Computed values

crystal  symmetry  method  result
Li2TiCl6  P-31m  r2SCAN+rVV10  density 2.54 g/cm³; energy above competing phases 39 meV/atom; cohesive energy 3.74 eV/atom
Ba₂PtCuP₂  Pmm2  DFT-PBEsol  density 7.20 g/cm³; states at Fermi level 0.20 per eV per atom